Calculated properties

1. Ca2GaS5Sc (Cmc21): r2SCAN heat of formation -1.91 eV/atom
2. C6H8ClNO (P21/c): r²SCAN+rVV10 heat of formation -0.28 eV/atom
3. RuSbTe (Pmn21): r2SCAN heat of formation -0.29 eV/atom
4. MnAu6In2 (P42/mnm): r2SCAN heat of formation -0.17 eV/atom